compound & symmetry & case & theory & lattice constant a [Å] & lattice constant b [Å] & lattice constant c [Å] & density [g/cm³] & mean distance to the nearest neighbour [Å] & shortest distance from O to its first shell of neighbours [Å] \\
\hline
ZnIn$_2$O$_4$ & Pnma & at 3 GPa & GGA-PBEsol & 10.41 & 3.261 & 10.34 & 6.796 & 1.993 & 1.852 \\